Simulation summary

We ran B2GP-PLYP-D3(BJ)//ωB97X-D3(BJ) on ion-pair dissociation of gaseous Ru(OH) into Ru⁺ and OH⁻ by electron impact (remark: not checked against measurements; an atom's spin-orbit lowering may be too small) and found that its 0 K thermochemical threshold energy is 8.67 eV. When a Pd atom occupying a Hf lattice site in monoclinic hafnium dioxide (total magnetization (μB): 1 for q = -1, 0 for q = -2, metastable minimum for q = -2) is calculated with DD-r2SCAN + one-dimensional multiphonon theory with HSE06 coupling (remark: a lower electronic state was found; such values missed their lab check badly, and real capture can be far faster), the direct nonradiative multiphonon electron capture cross section at T = 300 K, initial charge state -1 is 7.2e-24 cm². We ran r2SCAN + T-matrix and Boltzmann transport on a C atom occupying an In lattice site in zinc-blende indium monophosphide (q = +1, defect density 1×10²⁰ cm⁻³, without phonon-carrier scattering) (remark: this method missed its lab check on dopants that give free carriers; the defect's scattering is probably a little low) and found that its lattice thermal conductivity κL at 200 K is 34.0 W/mK, its lattice thermal conductivity κL at 400 K is 19.8 W/mK and its lattice thermal conductivity κL at 600 K is 13.9 W/mK. We ran LAK on r2SCAN geometries on an O atom (bonded to 3 In and 1 Ga at 1.83 to 2.45 Å) in amorphous In-Ga oxide (In:Ga = 2:1) (defect-free, quenched sample 1) (remark: such values missed their lab check; a learned potential made the glass) and found that its ¹⁷O quadrupolar coupling constant C_Q is 2.93 MHz. We ran scalar-relativistic LDA on an isolated pair of neutral Mn and Sn atoms (lowest electronic state found, head-on collision, by centre-of-mass energy) (remark: not checked against measurements) and found that its distance of closest approach r0 at E = 1000 eV is 0.610 Å and its distance of closest approach r0 at E = 3000 eV is 0.4341 Å. We ran HSE06 (relaxed in HSE06) on interstitial O in non-crystalline In-Zn oxide of metal ratio In:Zn = 1:5 (at a site where it rests at charge 0 as a peroxide ion, with O bonded to Zn at 1.96 Å, Zn at 2.01 Å, Zn at 2.17 Å, and O bonded to Zn at 2.05 Å, In at 2.20 Å) (remark: a learned potential made the glass; not checked against measurements, and a related check on crystals missed; one site in one model) and found that its (2-/0) level relative to the valence band maximum is 1.41 eV. We ran ωB97M-V//ωB97X-D3(BJ) on the gas-phase dissociative electron attachment e⁻ + BiO → Bi⁻ + O (remark: not checked against measurements) and found that its 0 K thermochemical threshold energy is 2.38 eV. We ran PBEsol ΔSCF on r2SCAN+rVV10 geometries on a C atom (in a molecule with no bond to the surface; bonded to H, C and N; 0.6 Å below the adsorbate-free surface's top heavy atom) of intact adsorbed imidazole on a-SiO₂ with CH₃ bonded to surface Si at 4.1 groups/nm² (θ = 0.69 nm⁻²) (remark: its lab check passed, but had no case like this; one small patch, and a learned potential made the glass) and found that its carbon 1s ionisation energy referred to the adsorbate-free surface's vacuum level after calibration against a single measured line is 289.58 eV.